Calculated properties

W2Mg5CaO12 [P-1] by r²SCAN → E_form -2.77 eV per atom
PbSiGe2 [R3m] by GGA-PBEsol → DOS within ~0.4 eV of EF 0.179 states/eV per atom